| Compound | Symmetry | Case | Theory | Workfunction [eV] |
|---|---|---|---|---|
| CdRhSr₂ | P2₁/m, No. 11 | (10-1) surface plane | DFT-r2SCAN | 2.34 |
| Al₃YGe₃ | R-3, No. 148 | (10-11) surface plane | DFT-r2SCAN | 4.30 |
| Ga₈AuMg₂ | P4/mmm, No. 123 | (113) surface plane | DFT-r2SCAN | 4.12 |
| Nb₂TiC₃ | P-3m1, No. 164 | (01-14) surface plane | DFT-r2SCAN | 3.74 |
| Fe3Rh2Ir3 | P4/mmm | (104) surface | DFT-r2SCAN | 4.99 |
| Hg₃Er | P6₃/mmc, No. 194 | (20-21) surface plane | DFT-r2SCAN | 3.93 |
| Ti₃O | R-3c, No. 167 | (11-23) surface plane | DFT-r2SCAN | 3.93 |
| Pt₃Na₂Sb | P6₃/mmc, No. 194 | (0001) surface plane | DFT-r2SCAN | 3.37 |
| β″-Al₃Mg | - | (221) surface plane | DFT-r2SCAN | 3.90 |
| TaHf₂Sc₇N₁₀ | P2/m, No. 10 | (301) surface plane | DFT-r2SCAN | 2.11 |
| Ni₄SiB | P4/nbm, No. 125 | (001) surface plane, no spin | DFT-r2SCAN | 4.89 |
| Heusler SnFeCo₂ | - | (311) surface plane | DFT-r2SCAN | 4.20 |
| Sc7B8O3 | P-3m1 | (0001) surface | DFT-r2SCAN | 4.34 |
| InRh₂Sc | P6₃/mmc, No. 194 | (10-12) surface plane | DFT-r2SCAN | 4.17 |
| ZrTi2 | P6/mmm | (30-31) surface | DFT-r2SCAN | 3.20 |
| Li₃BO | P-3m1, No. 164 | (0001) surface plane | DFT-r2SCAN | 2.44 |
| Ga₃Pt₁₂Sb | P4/mmm, No. 123 | (001) surface plane | DFT-r2SCAN | 4.27 |
| molybdenum monoboride | P2₁/m, No. 11 | (10-1) surface plane | DFT-r2SCAN | 4.69 |
| Hf3Al7Si2 | I-4m2 | (116) surface | DFT-r2SCAN | 4.16 |
| Nb₆Si₅ | Ibam, No. 72 | (101) surface plane | DFT-r2SCAN | 4.09 |
| VRu₂Si | P4/mmm, No. 123 | (102) surface plane | DFT-r2SCAN | 4.78 |
| Ni₃P₂ | C2/m, No. 12 | (201) surface plane, no spin | DFT-r2SCAN | 4.83 |
| Ta₃B₂ | P4/mbm, No. 127 | (111) surface plane | DFT-r2SCAN | 4.57 |
| LiGaGe2Si5As2 | P3m1 | (11-20) surface | r²SCAN+rVV10 | 4.96 |